compound, symmetry, method, result
monoclinic Ru2Si2O9, "Cm, No. 8", HSE06, theoretical minimum direct band gap 2.16 eV
orthorhombic TaTiB2, "Amm2, No. 38", r²SCAN, density 9.57 g cm⁻³; decomposition energy (negative if stable) -10 meV per atom; cohesive energy E_c 7.14 eV atom⁻¹; electronic density of states at the Fermi level N(E_F) 0.36 per eV per atom